First-principles data

DFT (r2SCAN) gives HfCu4Cd (F-43m) a formation energy per atom of -0.15 eV atom⁻¹.
DFT (LDA) gives Sb2S2Se (R-3m) a formation energy per atom of -0.38 eV atom⁻¹.